DFT results

* monoclinic zirconium oxide, niobium–chlorine complex (Nb_Zr–Cl_O), charge +1, spin 1/2, on the O site with 3 Zr at a mean 2.09 Å, about C1 symmetry, nucleus: Zr with 7 O at 2.04 to 2.26 Å, 3.35 Å from the atom with the most spin: DD-PBE0 on HSE06 geometries (remark: not checked against measurements) quadrupole coupling eQVzz/h of ⁹¹Zr -28.1 MHz